{"compound": "Cr4Co3IrC2", "space_group": "Cm", "method": "r2SCAN", "remark": "doubtful", "net magnetic moment μ [μ_B/atom]": 0.47}
{"compound": "LiMnF4", "space_group": "P21/c", "method": "HISS", "net magnetic moment μ [μ_B/atom]": 0.67}
{"compound": "(110)-oriented double perovskite barium holmium niobate surface", "system": "film thickness 8.9 Å", "method": "PBEsol", "net magnetic moment μ [μ_B/atom]": 0.40}
{"compound": "CoTeMoO6", "space_group": "P21212", "method": "PBEsol+SOC", "remark": "not the ground state", "net magnetic moment μ [μ_B/atom]": 0.33}
{"compound": "tetragonal Fe2MnGeN", "space_group": "I4/mcm, tetragonal", "method": "v2-sregTM", "net magnetic moment μ [μ_B/atom]": 0.39}
{"compound": "CoCu4", "system": "(0001) film, about 10 Å thick ({111} on the underlying cubic axes), with Ag for the outermost Cu", "method": "HSE03", "net magnetic moment μ [μ_B/atom]": 0.41}
{"compound": "CoAgCu2", "space_group": "R3m", "system": "(11-20) surface, 6.5 Å film", "method": "r2SCAN", "net magnetic moment μ [μ_B/atom]": 0.48}
{"compound": "Sc4FeCo3", "system": "(100)-oriented film, t_film ≈ 9 Å, surface ∥ parent {110}_cubic", "method": "r2SCAN", "remark": "doubtful", "net magnetic moment μ [μ_B/atom]": 0.37}
{"compound": "(110)-oriented tetragonal Ru2CoNi2Al5 surface", "space_group": "P4/mmm, tetragonal", "system": "film thickness 6.2 Å", "method": "PBEsol", "net magnetic moment μ [μ_B/atom]": 0.02}
{"compound": "(100)-oriented triclinic Pt7Ni4 surface", "space_group": "P-1, triclinic", "system": "film thickness 9.1 Å", "method": "r2SCAN", "net magnetic moment μ [μ_B/atom]": 0.60}
{"compound": "Co4Pt2Cu", "space_group": "R-3m", "system": "(11-20) surface, 3.9 Å film", "method": "r2SCAN", "net magnetic moment μ [μ_B/atom]": 1.23}
{"compound": "(11-20)-oriented rhombohedral CoNiCu3 surface", "space_group": "R3m, rhombohedral", "system": "film thickness 7.4 Å", "method": "HISS", "net magnetic moment μ [μ_B/atom]": 0.57}